First-principles data

Formula, Space group, Method, Remark, Magnetic moment per atom [μB/atom]
zinc carbodiimide (ZnCN2), I-42d, HSE, -, 0.0
iron diboride (FeB2), Pnma, GGA-PBEsol, -, 0.0
GaZnAgTe3, Cm, r²SCAN, -, 0.0
V4SrO10, P-1, r²SCAN+U, the magnetic order is undecided, 0.1
PtTc3Ti4, Pmmm, r²SCAN, -, 0.0
BaCoSiO4, P63, HSE06+D3, -, 0.0
LiCuO, I4/mmm, r²SCANh, -, 0.0
SnMnSrS4, Fdd2, r²SCAN+rVV10, -, 0.0
SrNiSi3, I4mm, r²SCAN, -, 0.0
Ba3SrI8, I4/mmm, r²SCAN, -, 0.0
La2SnSe, R-3m, r²SCAN+rVV10, -, 0.0
Rb3(CO3)F, R-3c, r²SCAN, -, 0.0